monoclinic PdPt3Si4 [Cm, monoclinic]; PET-OMat-S (machine-learned potential); maximum phonon frequency at Γ (simulation cell) 400.4 1/cm; relative energy vs. Pm ordering 1.266 meV/atom
orthorhombic SeTe7Zn8 [Pmm2, orthorhombic], [100]–[001] shear strain: +1.2%; r²SCAN; average distance from each atom to its closest neighbor 2.596 Å; shortest Zn–X distance (X in the first shell) 2.493 Å; maximum first-shell bond length around zinc 2.656 Å
triclinic B2CrV [P-1, triclinic]; SevenNet-0 (machine-learned potential); bulk modulus B_0 287 GPa
monoclinic C2HgN2Te2 [C2/m, monoclinic]; HSE06+D3; conduction-band effective mass 0.51 mₑ